We ran DFT (r2SCAN) on an O atom (bonded to 4 Zn at 1.93 to 2.03 Å) in amorphous oxide of Ga and Zn in the atomic ratio 1:2 (sample 5, generated by quenching, no defect introduced) (remark: such values missed their lab check; a learned potential made the glass) and found that its C_Q(¹⁷O) is 1.78 MHz and its η (EFG) is 0.30.

When an O atom (bonded to 3 In and 1 Ga; 3.05 Å from the defect) at interstitial H (charge +1; as a hydroxyl; nearest metals In at 2.5 Å, In at 2.5 Å, In at 2.7 Å, Ga at 2.7 Å and Ga at 2.7 Å) in amorphous oxide of In and Ga in the atomic ratio 1:2 is calculated with DFT (r2SCAN) (remark: such values missed their lab check; a learned potential made the glass), the C_Q(¹⁷O) is -2.44 MHz and the η (EFG) is 0.67.